{"formula": "U-Rh-In compound URhIn5", "sg": "P4/mmm", "xc": "r²SCAN", "B_0 [GPa]": 83}
{"formula": "Mg-Ga-Sn compound Mg9GaSn2", "sg": "P4/mmm", "xc": "r²SCAN", "B_0 [GPa]": 47}
{"formula": "Eu-Pd-Ga compound EuPdGa3", "sg": "Cmcm", "xc": "r²SCAN", "B_0 [GPa]": 83}
{"formula": "Y-Pd-Zn compound Y3Pd3Zn8", "sg": "Immm", "xc": "r²SCAN", "B_0 [GPa]": 95}
{"formula": "La2Rh3Ir", "sg": "R-3m", "xc": "r²SCAN", "B_0 [GPa]": 156}
{"formula": "YFeSbO6", "sg": "P312", "xc": "r2SCAN+U", "B_0 [GPa]": 151}
{"formula": "SrRh2P2", "sg": "I4/mmm", "xc": "r²SCAN", "B_0 [GPa]": 95}
{"formula": "Mn-Ni-Zn compound MnNi5Zn4", "sg": "P4/mmm", "xc": "r²SCAN", "B_0 [GPa]": 166}